ωB97M-V//ωB97X-D3(BJ) run on gas-phase dissociative ionization e⁻ + SnMe3(SiMe3) → SnMe2(SiMe3) + CH3⁺ + 2 e⁻ (remark: not checked against measurements) finished: thermochemical threshold at 0 K = 12.62 eV
r2SCAN-D4//ωB97X-D3(BJ) run on gas-phase dissociative ionization e⁻ + RuMeF → RuMe⁺ + F + 2 e⁻ (remark: not checked against measurements; a ground state's spin is unsure) finished: thermochemical threshold at 0 K = 12.16 eV
ωB97M-V//ωB97X-D3(BJ) run on electron-impact dissociative attachment of BHF2 gas forming BHF and F⁻ (remark: not checked against measurements) finished: thermochemical threshold at 0 K = 4.11 eV
B2GP-PLYP-D3(BJ)//ωB97X-D3(BJ) run on gas-phase EI fragmentation pathway Fe(CO)4(PH3) + e⁻ → [Fe(CO)4]⁺ + PH3 + 2e⁻ (remark: not checked against measurements; the double hybrid and the other functionals disagree; a ground state's spin is unsure) finished: thermochemical threshold at 0 K = 10.78 eV
CCSD(T)//ωB97X-D3(BJ) run on gas-phase dissociative electron attachment e⁻ + SiHEt → SiH + C2H5⁻ (remark: not checked against measurements) finished: thermochemical threshold at 0 K = 3.14 eV
r2SCAN-D4//ωB97X-D3(BJ) run on the gas-phase ion-pair formation e⁻ + GeH2Me2 → GeHMe2⁺ + H⁻ + e⁻ (remark: not checked against measurements) finished: thermochemical threshold at 0 K = 9.66 eV
ωB97M-V//ωB97X-D3(BJ) run on the gas-phase dissociative ionization e⁻ + WO2(NH2)2 → WO(NH2)2 + O⁺ + 2 e⁻ (remark: not checked against measurements) finished: thermochemical threshold at 0 K = 20.82 eV
r2SCAN-D4//ωB97X-D3(BJ) run on gas-phase dissociative electron attachment e⁻ + GaMe2Ph → GaMe2⁻ + Ph (remark: not checked against measurements) finished: thermochemical threshold at 0 K = 2.57 eV
CCSD(T)//ωB97X-D3(BJ) run on gas-phase dissociative ionization e⁻ + Hacac → CH3C(OH)CHCO + CH3⁺ + 2 e⁻, parent molecule: acetylacetone (enol) finished: thermochemical threshold at 0 K = 13.58 eV
r2SCAN-D4//ωB97X-D3(BJ) run on the gas-phase dissociative electron attachment e⁻ + SiMe2(nBu) → SiMe2⁻ + nBu (remark: not checked against measurements) finished: thermochemical threshold at 0 K = 1.97 eV
B2GP-PLYP-D3(BJ)//ωB97X-D3(BJ) run on the gas-phase dissociative electron attachment e⁻ + IrCp(CO)(PMe3) → IrCp(PMe3)⁻ + CO (remark: not checked against measurements) finished: thermochemical threshold at 0 K = 2.55 eV
ωB97M-V//ωB97X-D3(BJ) run on gas-phase dissociative ionization e⁻ + BH2(OtBu) → BH(OtBu)⁺ + H + 2 e⁻ (remark: not checked against measurements) finished: thermochemical threshold at 0 K = 10.06 eV
CCSD(T)//ωB97X-D3(BJ) run on gas-phase dissociative ionization e⁻ + B(SiMe3)Cl2 → BCl2⁺ + SiMe3 + 2 e⁻ (remark: not checked against measurements) finished: thermochemical threshold at 0 K = 11.21 eV
ωB97M-V//ωB97X-D3(BJ) run on appearance of H⁺ from gaseous PH(SiH3) under electron impact (co-products: P(SiH3) + 2 e⁻) (remark: not checked against measurements) finished: thermochemical threshold at 0 K = 16.72 eV
PBE0-D3(BJ)//ωB97X-D3(BJ) run on CrCl⁺ + O + 2e⁻ channel in electron ionization of gaseous CrOCl (remark: not checked against measurements) finished: thermochemical threshold at 0 K = 12.95 eV
PBE0-D3(BJ)//ωB97X-D3(BJ) run on appearance of Cl⁺ from gaseous SnCl3(O2CH) under electron impact (co-products: SnCl2(O2CH) + 2 e⁻) (remark: not checked against measurements) finished: thermochemical threshold at 0 K = 16.38 eV
r2SCAN-D4//ωB97X-D3(BJ) run on gas-phase dissociative ionization e⁻ + Ir(hfac)(cod) → Ir(hfac)⁺ + cod + 2 e⁻, cod: 1,5-cyclooctadiene, hfac: hexafluoroacetylacetonato (remark: not checked against measurements) finished: thermochemical threshold at 0 K = 13.25 eV
r2SCAN-D4//ωB97X-D3(BJ) run on electron-impact ion-pair formation from gas-phase AuCl(CO) producing AuCl⁻ and CO⁺ (remark: not checked against measurements) finished: thermochemical threshold at 0 K = 14.29 eV
CCSD(T)//ωB97X-D3(BJ) run on gas-phase ion-pair process e⁻ + VO(OH)3 → VO(OH)2⁺ + OH⁻ + e⁻ (remark: not checked against measurements; some of this molecule's thresholds have a large triples correction) finished: thermochemical threshold at 0 K = 11.12 eV
PBE0-D3(BJ)//ωB97X-D3(BJ) run on the gas-phase ion-pair formation e⁻ + AlMe2(OH) → AlMe2⁺ + OH⁻ + e⁻ (remark: not checked against measurements) finished: thermochemical threshold at 0 K = 9.99 eV
B2GP-PLYP-D3(BJ)//ωB97X-D3(BJ) run on electron-impact dissociative attachment of BiF2 gas forming BiF and F⁻ (remark: not checked against measurements) finished: thermochemical threshold at 0 K = 0.43 eV
r2SCAN-D4//ωB97X-D3(BJ) run on CFCl⁺ + Cl + 2e⁻ channel in electron ionization of gaseous CFCl2 (remark: not checked against measurements) finished: thermochemical threshold at 0 K = 12.65 eV
ωB97M-V//ωB97X-D3(BJ) run on gas-phase dissociative ionization e⁻ + Ru(NMe2)3 → Ru(NMe2)2⁺ + NMe2 + 2 e⁻ (remark: not checked against measurements) finished: thermochemical threshold at 0 K = 9.36 eV
CCSD(T)//ωB97X-D3(BJ) run on NiCl(PH3)⁺ + Cl + 2e⁻ channel in electron ionization of gaseous NiCl2(PH3) (remark: not checked against measurements) finished: thermochemical threshold at 0 K = 11.26 eV
PBE0-D3(BJ)//ωB97X-D3(BJ) run on gas-phase dissociative electron attachment e⁻ + AlH(iBu) → AlH⁻ + iBu (remark: not checked against measurements) finished: thermochemical threshold at 0 K = 1.57 eV
CCSD(T)//ωB97X-D3(BJ) run on appearance of Br⁺ from gaseous C2H5Br under electron impact (co-products: C2H5 + 2 e⁻), parent molecule: bromoethane finished: thermochemical threshold at 0 K = 14.61 eV
B2GP-PLYP-D3(BJ)//ωB97X-D3(BJ) run on gas-phase electron-impact dissociative ionization Co(CO)2 + e⁻ → CO⁺ + Co(CO) + 2e⁻ (remark: not checked against measurements; the double hybrid and the other functionals disagree; spin-contaminated) finished: thermochemical threshold at 0 K = 16.85 eV
B2GP-PLYP-D3(BJ)//ωB97X-D3(BJ) run on gas-phase ion-pair formation e⁻ + Et2S → CH3CH2SCH2CH2⁺ (rearranged) + H⁻ + e⁻, parent molecule: diethyl sulfide (remark: not checked against measurements) finished: thermochemical threshold at 0 K = 9.78 eV
ωB97M-V//ωB97X-D3(BJ) run on gas-phase dissociative ionization e⁻ + Y(tBu)Cl2 → YCl2⁺ + tBu + 2 e⁻ (remark: not checked against measurements) finished: thermochemical threshold at 0 K = 9.11 eV
ωB97M-V//ωB97X-D3(BJ) run on O atom elimination from MoOBr4 upon gas-phase electron capture to leave the MoBr4⁻ anion (remark: not checked against measurements; unsure, as CCSD(T) disagrees) finished: thermochemical threshold at 0 K = 1.18 eV
PBE0-D3(BJ)//ωB97X-D3(BJ) run on the gas-phase dissociative ionization e⁻ + Hf(NH2)(NMe2)3 → Hf(NMe2)3 + NH2⁺ + 2 e⁻ (remark: not checked against measurements) finished: thermochemical threshold at 0 K = 15.57 eV
ωB97M-V//ωB97X-D3(BJ) run on gas-phase dissociative ionization e⁻ + SiMe(OMe)2 → Si(OMe)2⁺ + CH3 + 2 e⁻ (remark: not checked against measurements) finished: thermochemical threshold at 0 K = 10.15 eV